In3 S2 [R-3m] | r2SCAN+rVV10 | net spin moment 0.00 Bohr magnetons per atom
Li1 O6 V3 [R3] | HSE06 | calculated minimum direct energy gap 1.32 eV
AlSiP3 [Pnma] | HSE06 | calculated electronic band gap 0.87 eV
MgAs2O6 [P-31m] | r2SCAN | lattice thermal conductivity κ_a at room temperature from r2SCAN BTE calculations 24.81 W m⁻¹ K⁻¹ | BTE-calculated b-direction phonon thermal conductivity κ_ph at room temperature in r2SCAN 24.81 W m⁻¹ K⁻¹ | lattice thermal conductivity along the c axis at room temperature (BTE, r2SCAN) 9.37 W m⁻¹ K⁻¹ | phonon mean free path at which the normalized cumulative κ_L reaches 0.5 (BTE with r2SCAN, T = 300 K) 44.4 nm | mean κ_lat at room temperature with no phonon–isotope scattering (r2SCAN phonon BTE) 19.84 W m⁻¹ K⁻¹ | Γ_4ph/Γ_total of heat-carrying phonons at room temperature (r2SCAN, BTE) 3.9 %
β-KrF2 [P42/mnm] | BSE on r2SCAN | F K-edge linear dichroism 4.98 Mb | BSE core-exciton binding energy of the first F K-edge peak 5.9 eV
Cu1 Na2 P1 [Cmcm] | full matrix elements in PBEsol, on HSE06's bands | electron mobility μ_e (full matrix elements) 160 cm2/V·s
Ca2 Cd1 P2 [Cmc2₁], start: r²SCAN, carriers: electrons | G0W0@r2SCAN, with spin-orbit coupling where it matters, at 300 K | conduction-band density of states mass from G₀W₀ 0.20 m_e
tetragonal double perovskite Sr₂GaSbO₆ | HSE06 | net spin moment 0.00 Bohr magnetons per atom
Ra5Nb4O15 [P-3m1], temperature: 300 | Boltzmann equation in the hybrid HSE06 | mean relative phonon linewidth at room temperature (BTE, HSE06) 17.04 %
C3 Er2 Mo2 [C2/m] | r2SCAN, from the optical spectrum | intraband plasma frequency 3.06 eV
Nb₂O₃ (diniobium trioxide) [C2/c], (31-1) facet | r2SCAN | surface energy 1.60 J/m2
Al8 Lu1 Mn4 [I4/mmm], (111) facet | r2SCAN | surface energy 1.62 J/m2